Calculated properties

compound; space group; system; theory; remark; result
trigonal Ga₄Al₄Te₃Se₅; P3m1; P_Se defect (site 2 of 5), 1-in-20 replacement; DSH; -; "calculated widest gap near the Fermi level 1.179 eV; calculated gap between filled and empty levels 0.394 eV"
monoclinic intermetallic Rb₄CdZnSn₂; C2/m; Ag_Zn defect, 1-in-4 replacement; LDA; doubtful: it includes the strain energy of another functional's geometry; substitution energy 0.39 eV
tetragonal intermetallic WPd₅Cu₄(1 1 0) surface; P4/mmm; 3.9 Å thin film; PET-MAD-S 1.6 (machine-learned potential); -; surface energy 1.91 J/m²
tetragonal CdZnSi₂P₄; I4̄; Au_Cd defect, 1-in-5 replacement; SevenNet-0 (machine-learned potential); -; substitution energy 0.23 eV
tetragonal intermetallic AgCuAl₃(1 1 0) surface; I4mm; 7.9 Å thin film; r2SCAN; -; calculated band gap 0.00 eV
monoclinic SnSi₅Ge₈; Cm; -; MACE-MPA-0 (machine-learned potential); -; "longitudinal speed of sound in a polycrystal 5.294 km/s; transverse speed of sound in a polycrystal 2.936 km/s; elastic Debye temperature 343.1 K"
orthorhombic Hg₈STe₇; Fmm2; Al_Hg defect (site 2 of 4), 1-in-16 replacement; MACE-MPA-0 (machine-learned potential); -; substitution energy -0.44 eV
orthorhombic Mg₃ZnO₄ (magnesium zinc oxide); Imm2; -; ωB97X; -; "calculated widest gap near the Fermi level 8.877 eV; calculated gap between filled and empty levels 8.877 eV"